First-principles data

compound & space group & system & functional & remark & log10 of the vacancies per host atom needed to trap half of the P (100 °C) & log10 of the vacancies per host atom needed to trap half of the P (400 °C) & log10 of the vacancies per host atom needed to trap half of the P (800 °C) \\
\hline
ZrSi$_2$ (zirconium silicide) & No. 63 & phosphorus trapped by the silicon vacancy, lowest-energy Si site & RPBE on rescaled r2SCAN geometries & not checked against measurements & -51.1 & -28.3 & -17.7 \\
TiN (titanium nitride) & No. 225 & phosphorus trapped by the nitrogen vacancy & r2SCAN+rVV10 on rescaled r2SCAN geometries & not checked against measurements; the small cell strains the interstitial, raising its energy & -95.2 & -52.4 & -32.6 \\
RhAl intermetallic & No. 221 & phosphorus trapped by the aluminum vacancy & PBEsol on rescaled r2SCAN geometries & not checked against measurements; the small cell strains the interstitial, raising its energy & -72.1 & -40.0 & -25.1 \\